First-principles data

Compound & Space group & Functional & Resistivity times mean free path along worst axis [×10⁻¹⁶ Ω m²] \\
\hline
OPd2Y4 & #11 & r2SCAN meta-GGA & 37.3 \\
MgAg2ZnGa2 & P21/m & r2SCAN meta-GGA & 23.0 \\
Ge2InSr2 & #127 & r2SCAN meta-GGA & 28.0 \\
D022 Al3Hf & - & r2SCAN meta-GGA & 16.0 \\